| Crystal | Space group | Case | Theory | Remark | Result |
|---|---|---|---|---|---|
| the gas-phase dissociative electron attachment e⁻ + V(NH2) → V + NH2⁻ | - | - | CCSD(T)//ωB97X-D3(BJ) | not checked against measurements; a ground state's spin is unsure | thermochemical threshold energy at 0 K 2.64 eV |
| Ir(111)-(2×2) with 0.25 ML of O in fcc sites | - | O atom (bonded to H and O; donating an H bond to O) of intact adsorbed H2O2, coverage 0.98 per nm² | PBEsol ΔSCF on r2SCAN+rVV10 geometries | not checked against measurements; at best metastable, as a reacted form is lower | core-level O 1s binding-energy shift (relative to O bonded to H and O in gaseous H2O2, after adding the adsorbate-free surface's work function) -3.62 eV |
| amorphous 4:1:1 indium-gallium-zinc oxide | - | O atom (bonded to 2 In and 1 Ga at 1.88 to 2.15 Å), defect-free, quenched sample 2 | LAK on r2SCAN geometries | such values missed their lab check; a learned potential made the glass | quadrupole coupling C_Q of ¹⁷O 4.52 MHz |
| hydrolytic cleavage of the silicon–carbon bond of the low-k organosilicate model compound SiF3-CH3 by H3O⁺ in aqueous acid | - | 4 further explicit waters, etchant at 1 mol/L, associative path | LC-ωPBE-D3(BJ)/SMD//B3LYP-D4 | this method missed its lab check; the change with temperature is unreliable; probably too high, as the hydronium must stay beside the bond | log10 of the Eyring rate per bond in s⁻¹ (80 °C, 1 mol/L of etchant) -13.6; log10 of the Eyring rate per bond in s⁻¹ (160 °C, 1 mol/L of etchant) -10.6 |
| 2×1-reconstructed (100) face of silicon with one fluorine atom chemisorbed on every dimer atom | - | band of the Si-F stretch of F bonded to Si (8 modes per cell), 1.2 nm² cell | DFT (PBEsol) | not checked against measurements; rough, from few k-points | infrared intensity (per cell, summed over both in-plane directions) 97 km/mol |
| dipolar dissociation (DD) channel e + CH2FCF3 → F⁻ + [CF3CH2]⁺ + e (gas phase, rearranged cation) | - | parent molecule: 1,1,1,2-tetrafluoroethane | B2GP-PLYP-D3(BJ)//ωB97X-D3(BJ) | not checked against measurements | thermochemical threshold energy at 0 K 10.24 eV |
| the reaction RhCl(PF3)2* + H* → Rh(PF3)2* + HCl* on Rh(111) precovered with 12.7 H per nm² | - | 1.57 nm² cell | rev-vdW-DF2 | - | Rh-Cl distance in the transition state (breaking bond) 3.13 Å; Cl-H distance in the transition state (forming bond) 1.35 Å; magnitude of the transition state's imaginary frequency (rigid slab) 24 cm-1; net Bader charge on the adsorbate in the transition state 0.07 e; zero-point correction to the forward barrier -0.03 eV |
| monoclinic (P21/c) ZrO2 with Al on 6.25% of the cation sites and F on 3.12% of the anion sites | - | stress-free, one quasi-random Zr30Al2O62F2 cell | r2SCAN+rVV10 | - | density 5.688 g/cm³; effective polar phonon frequency 346 cm-1 |
| BN | F-43m | Na on B's site, charge -2 | HSE06 (partly with r2SCAN force constants) + T-matrix | not checked against measurements; the defect's scattering is probably a little low; a weak resonance can come from the cell's size | resonant phonon-scattering frequency 7.7 THz |
| amorphous In-Ga-Zn oxide (In:Ga:Zn = 3:1:2) | - | O atom (bonded to 1 Ga and 2 Zn; 3.04 Å from the defect) at an O vacancy (charge +2; the missing O was bonded to 3 In and 1 Ga; nearest metals Ga at 2.2 Å, In at 2.3 Å, In at 2.4 Å, In at 2.5 Å and Zn at 3.2 Å) | LAK on r2SCAN geometries | such values missed their lab check; a learned potential made the glass | quadrupole coupling C_Q of ¹⁷O 4.65 MHz |
| α-cristobalite SiO2(101) with 4.9 single Si-OH groups per nm² | - | reaction O-ZrCl3* + H2O → O-ZrCl2(OH)* + HCl (co-reactant's ligand exchange; following O-H* + ZrCl4 → O-ZrCl3* + HCl; the grafted Zr is bonded to one O and one OH of the surface), 1.63 nm² cell | transition-state theory on rev-vdW-DF2//r2SCAN+rVV10 | r2SCAN+rVV10 missed its lab check on barriers; the products lie above the transition state | log10 of the rate constant of crossing the barrier in s⁻¹ (from the adsorbed state, 400 °C) 7.6 |
| adsorbate-free Ru (0001) facet | - | surface Ru atom (bonded to 9 Ru, and to F and Mo of the adsorbate; level with the adsorbate-free surface's top heavy atom) beside intact adsorbed MoF6, coverage 0.99 per nm² | PBEsol ΔSCF on r2SCAN+rVV10 geometries | its lab check passed, but had no case like this; at best metastable, as a reacted form is lower | core-level Ru 3d5/2 binding energy (from the Fermi level, calibrated to one measured line) 279.96 eV; core-level Ru 3d5/2 binding-energy shift (relative to the substrate's own line) -0.04 eV |
| free-standing (111) slab of monoclinic (P21/c) HfO2 with 2 cation layers | - | bare | r2SCAN+rVV10 | this method missed its lab check | change from the bulk in the spacing between cation layers 1 and 2 (counted from the surface, mean of both faces) -1.2 % |
| InGaZnO4 in a low-density amorphous state at 5.53 g/cm³ | - | O atom (bonded to 2 Ga and 2 Zn at 1.90 to 2.18 Å), defect-free, quenched sample 2 | HSE06 on r2SCAN geometries | such values missed their lab check; a learned potential made the glass | quadrupole coupling C_Q of ¹⁷O -3.46 MHz |
| V_Al–O_N defect pair at the 180° domain wall on the (21-30) plane of wurtzite AlN | - | an IDB* with a kink every 2½ cells, whose step moves those kinks, charge -2, defect at (0.333, 0.667, 0) and (0.333, 0.667, -0.5) of the non-polar parent's cell, one defect per 82 Å² of wall | r2SCAN on r2SCAN+rVV10 geometries | not checked against measurements; the defect partly reverses its neighbours; a well on the path isn't counted; uncorrected for its images' field, which can attract the wall | highest overall climb for the wall to pass the defect (easier direction) 1.420 eV; highest overall climb for the wall to pass the defect (harder direction) 2.134 eV |
| amorphous indium zinc oxide with an atomic In:Zn ratio of 1:1 | - | O atom (neighbours Zn at 1.93 Å (which has 4 O), Zn at 1.96 Å (4 O), In at 2.06 Å (5 O), Zn at 2.23 Å (4 O); 2.31 Å from the defect) at interstitial H (charge 0; as H on metal; nearest metals Zn at 1.7 Å, Zn at 1.9 Å, Zn at 2.5 Å, Zn at 3.1 Å and Zn at 3.1 Å) | LAK on r2SCAN geometries | a learned potential made the glass; the structure isn't a minimum in HSE06; this form is never the stable one in HSE06 | isotropic ¹⁷O hyperfine coupling -51.7 MHz; principal ¹⁷O hyperfine value (smallest in size) -37.4 MHz; principal ¹⁷O hyperfine value (middle in size) -37.6 MHz; principal ¹⁷O hyperfine value (largest in size) -80.0 MHz |
| gas-phase dissociation Ir(EtCp)(C2H4) → Ir(EtCp) + C2H4 | - | - | ωB97M-V//ωB97X-D3(BJ) | not checked against measurements | bond dissociation energy at 0 K 2.94 eV |
| the reaction Al(C2H5)2* + IrF6* → Al(C2H5)2F* + IrF5* on Al/Ir-terminated IrAl(110) | - | - | rev-vdW-DF2 | this method puts whole depositions too far uphill; the surface itself rearranges | reaction energy (each species adsorbed separately) -3.04 eV |
| AlN (wurtzite), Zn content 8.33% and Si content 8.33% of cation sites | - | (0001) film at -3% biaxial strain, one quasi-random Al40Zn4Si4N48 cell | DFT (PBEsol) | not checked against measurements | static permittivity perpendicular to c (at fixed strain) 8.24; static permittivity along c (at fixed strain) 9.67 |
| amorphous Al2O3 with 7.2 OH per nm² | - | reaction [C3H7O]* + MoCl5 → Cl* + [C3H7O]MoCl4 at a full inhibitor layer of isopropanol (bound by iPrOH + OH* → C3H7O* + H2O; 3.6 per nm²), less one molecule per cell,, 1.11 nm² cell, gas at 10 Pa | transition-state theory on r2SCAN+rVV10 | not checked against measurements; an unconfirmed saddle; one patch of a glass that a learned potential made; the slab has a lower form; with estimated vibrations | Arrhenius activation energy of the reaction from the adsorbed state (400 °C) 0.20 eV; log10 of the prefactor of the reaction from the adsorbed state in s⁻¹ (400 °C) 13.2; log10 of the rate constant of the reaction from the adsorbed state in s⁻¹ (400 °C) 11.7; log10 of the reverse rate constant in s⁻¹ (400 °C) 7.5; log10 of the reaction probability per collision (400 °C) -0.9 |
| gas-phase oxidative addition Rh(EtCp) + HCl → RhH(EtCp)Cl | - | - | PW6B95-D3(BJ)//ωB97X-D3(BJ) | the same calculation in ωB97M-V missed its lab check on transition metals' reaction enthalpies | reaction enthalpy at 298 K -194.8 kJ/mol |
| N vacancy near the interface of pseudomorphic Al0.25Ga0.75N on GaN(0001) | - | 1.6 Å into the Al0.25Ga0.75N from interface 2, the N face, (000-1), of GaN against Al0.25Ga0.75N, at a site bonded to 1 Al + 3 Ga | HSE06 hybrid DFT | one site in one model; a metastable level; this method missed its lab check | vertical level above valence band of GaN (charge +3 to +2) 1.51 eV; relaxation energy after the vertical transition (charge +3 to +2) 1.01 eV; vertical level above valence band of GaN (charge +2 to +3) -0.40 eV; relaxation energy after the vertical transition (charge +2 to +3) 0.90 eV; mass-weighted displacement ΔQ between the charge states (+3/+2) 3.9 amu^½ Å |
| amorphous In-Ga-Zn oxide (In:Ga:Zn = 10:1:1) | - | O atom (bonded to 3 In and 1 Ga; 2.80 Å from the defect) at an O vacancy (charge +2; the missing O was bonded to 2 In, 1 Ga and 1 Zn; nearest metals Zn at 1.9 Å, In at 2.3 Å, In at 2.5 Å, Ga at 2.5 Å and Ga at 3.6 Å) | LAK on r2SCAN geometries | such values missed their lab check; a learned potential made the glass | quadrupole coupling C_Q of ¹⁷O 3.51 MHz |
| interstitial Rh in a-SiCN:H with 39 at.% H | - | charge 0, mean over cells | r2SCAN meta-GGA | not checked against measurements; the glass is a bond-switching model | barrier to migrate 10 Å from its lowest site 1.78 eV |